Calculated properties

A neutral W vacancy (site 2 of 2) in VW2TaS8 in P3m1 (36-atom cell) was studied in rVV10, where its mean density of states in a window of roughly ±0.4 eV centred on EF equals 0.338 states/eV per atom, its near-EF spin polarization equals -15.76 % and its largest atomic spin magnetic moment equals 0.822 μ_B.